compound & symmetry & method & formation energy from the elements [eV/atom] & experiment \\
\hline
Ag1 As2 K1 Se6 Zn2 & I222, no. 23 & DFT-r2SCAN & -0.6 & - \\
Co2 Mo1 Zr2 & Immm, no. 71 & DFT-r2SCAN & -0.1 & - \\
Li1 Na1 Sb2 Se4 & R3̄m, no. 166 & DFT-r2SCAN & -0.7 & - \\
WB2C2 & P-6m2 & DFT-r2SCAN & 0.2 & - \\
Mo1 Sc1 Tc7 Zr3 & P3m1, no. 156 & DFT-r2SCAN & -0.3 & - \\
K7Pd6(Se2)3(BF4)Se6 & R3m & DFT-r2SCAN & -1.2 & - \\
Cs2Se2S & Pmc21 & DFT-r2SCAN & -1.0 & - \\
Cu1 Mo1 Ti2 & P4/mmm, no. 123 & DFT-r2SCAN & -0.1 & - \\
ZrTiO4 & I41/a & r²SCAN+rVV10 & -3.6 & ZrTiO4 (Pbcn): formation enthalpy = -2024.1 kJ/mol, or -3.4964 eV/atom (298 K) \\
W2B & I4/mcm & DFT-r2SCAN & -0.3 & formation enthalpy = -87 kJ/mol (single crystal) \\
AlHf4Se8 & F-43m & r²SCAN+rVV10 & -1.4 & - \\
Pd5 Te2 & C2/m, no. 12 & DFT-r2SCAN & -0.3 & - \\